Simulation summary

We ran r2SCAN with HSE06 band edges on a sulfur vacancy (V$_{\mathrm{S}}$) in LaPS (Pnma) (Wyckoff position 4c at (0.01, 0.25, 0.31), growth conditions giving the defect its lowest formation energy) and found that its defect formation energy E^f for a mid-gap Fermi level is 1.09 eV.

We ran r2SCAN with HSE06 band edges on a fluorine interstitial (F$_{\mathrm{i}}$) in Li$_{2}$B$_{6}$O$_{9}$F$_{2}$ (Cc) (Δμ at the growth limit of lowest defect ΔH$_{f}$) and found that its defect formation energy E^f for a mid-gap Fermi level is 0.33 eV.

When an oxygen vacancy (V$_{\mathrm{O}}$) in C$_{14}$H$_{8}$Cu$_{2}$N$_{6}$O (C2/c) (chemical potentials set by the host's decomposition products) is calculated with r2SCAN+rVV10 with HSE06 band edges (remark: further charges may be stable), the defect formation energy E^f for a mid-gap Fermi level is 2.54 eV.

We ran r2SCAN+rVV10 with HSE06 band edges on nitrogen at the sulfur position (N$_{\mathrm{S}}$) in La$_{4}$Bi$_{2}$S$_{9}$ (Pnma) (Wyckoff position 4c at (0.44, 0.25, 0.21), growth conditions giving the defect its lowest formation energy) and found that its defect formation energy E^f for a mid-gap Fermi level is 3.03 eV.

We ran r2SCAN with HSE06 band edges on Ta vacancy in BiTa7O19 (P-6c2) (site 2c at 1/3 2/3 0, in the growth that favours it most) and found that its defect formation energy E^f for a mid-gap Fermi level is 4.05 eV.

When antimony at the tin position (Sb$_{\mathrm{Sn}}$) in chalcopyrite BeSnAs$_{2}$ (Δμ at the growth limit of lowest defect ΔH$_{f}$) is calculated with r2SCAN with HSE06 band edges, the defect formation energy E^f for a mid-gap Fermi level is 0.83 eV.

We ran r2SCAN with HSE06 band edges on interstitial H in La3Mo4O16F (P-1) (in the growth that favours it most) and found that its defect formation energy E^f for a mid-gap Fermi level is 0.07 eV.

We ran r2SCAN with HSE06 band edges on antisite fluorine on the oxygen sublattice (F$_{\mathrm{O}}$) in Y(SeO$_{3}$)F (P2$_{1}$/m) (Wyckoff 2e, fractional coordinates (0.08, 0.25, 0.48), defect formation energy minimized over allowed chemical potentials) and found that its defect formation energy E^f for a mid-gap Fermi level is 1.40 eV.